1. rhodium aluminide (Pm-3m), in tension along [100], other stresses relaxed: r2SCAN (remark: past the first instability in r2SCAN) shortest Rh–Rh bond length at peak stress among bonds present in the unstrained crystal 2.65 angstrom, max. Rh-Rh interatomic distance at max. stress (zero-strain neighbor list) 4.61 angstrom, shortest Al–Al bond length at peak stress among bonds present in the unstrained crystal 2.65 angstrom, max. Al-Al interatomic distance at max. stress (zero-strain neighbor list) 4.61 angstrom, shortest Rh–Al bond length at peak stress among bonds present in the unstrained crystal 2.97 angstrom, max. Rh-Al interatomic distance at max. stress (zero-strain neighbor list) 2.97 angstrom